Computed values

Within HSE06 on r2SCAN geometries, a Ga atom (bonded to 4 O at 1.79 to 1.86 Å) in amorphous Ga-Zn oxide (Ga:Zn = 1:1) (defect-free, quenched sample 6) (remark: such values missed their lab check; a learned potential made the glass) is found to have a nuclear quadrupole coupling constant C_Q of ⁷¹Ga of -11.9 MHz.

A Ga atom (neighbours O at 1.79, 1.88 and 1.88 Å; H at 1.62 Å; nearest metal Ga at 3.09 Å; 1.62 Å from the defect) at an O vacancy holding one H (charge +1; as H on metal; the missing O was bonded to 3 Ga; nearest metals Ga at 1.9 Å, Ga at 2.0 Å, Ga at 2.4 Å, Ga at 2.8 Å and Ga at 3.6 Å) in Ga$_{2}$O$_{3}$ in the amorphous phase was studied in LAK on r2SCAN geometries (remark: such values missed their lab check; a learned potential made the glass; the sign means little, as η is near 1), where its nuclear quadrupole coupling constant C_Q of ⁷¹Ga equals 17.4 MHz and its asymmetry parameter η of the electric field gradient tensor equals 0.88.

Within LAK on r2SCAN geometries, a Ga atom (bonded to 4 O; 3.83 Å from the defect) at an O vacancy holding two H (charge +2; as one H on metal and a hydroxyl; the missing O was bonded to 2 In, 1 Ga and 1 Zn; nearest metals Zn at 2.0 Å, In at 2.2 Å, In at 2.3 Å, Ga at 2.5 Å and In at 3.4 Å) in amorphous 1:2:1 indium-gallium-zinc oxide (remark: such values missed their lab check; a learned potential made the glass) is found to have a nuclear quadrupole coupling constant C_Q of ⁷¹Ga of 14.5 MHz.

Within HSE06 on r2SCAN geometries, a Ga atom (bonded to 5 O; to 6 O without the defect; 2.13 Å from the defect) at an O vacancy (charge 0; the missing O was bonded to 2 In and 1 Ga; nearest metals In at 1.9 Å, In at 2.1 Å, Ga at 2.1 Å, In at 3.4 Å and In at 3.5 Å) in amorphous In-Ga-O with In:Ga = 3:1 (remark: such values missed their lab check; a learned potential made the glass; it may ionize in a larger cell) is found to have a nuclear quadrupole coupling constant C_Q of ⁷¹Ga of -22.9 MHz.